Computed values

Calculations on Mo→Ru substitution (Mo in place of Ru) at the Σ3 (112)[1-10] symmetric tilt GB in CsCl-structure RuAl (X_Ru substitutional at the GB, distance to GB plane 1.3 Å, one X atom per 0.87 nm²) with r2SCAN meta-GGA (remark: not checked against measurements; the host has moments that may be an artifact) yield an energy of the segregated solute minus that of the solute on a substitutional site in bulk RuAl of -0.69 eV.